Computed values

Task: estimate the r2SCAN result for an In atom (bonded to 4 O; to 5 O without the defect; 2.52 Å from the defect) at an O vacancy (charge +2; the missing O was bonded to 3 In and 1 Ga; nearest metals Ga at 2.1 Å, In at 2.3 Å, In at 2.4 Å, In at 2.5 Å and Zn at 3.1 Å) in amorphous InGaZnO4 (remark: such values missed their lab check, which had only other elements; a learned potential made the glass; includes a lasting rearrangement of the glass).
Answer: quadrupole coupling C_Q of ¹¹⁵In 305 MHz and field-gradient asymmetry η 0.43